First-principles data

rearranged form of α-cristobalite SiO2(101) with NH2, recoil ejection of Si(NH2) from the surface, kick along the outward normal to the group Si(NH2) as a whole, which has 3 Si-O bonds to the surface and whose Si lies 2.35 Å below the highest atom, 1.63 nm² cell at 0 K, one trajectory after a recoil of 25.7 eV by r2SCAN molecular dynamics => kinetic energy of the Si(NH2) along the normal (at 54.18 fs) 4.25 eV, kinetic energy of the Si(NH2) along the normal (at 66.18 fs) 3.83 eV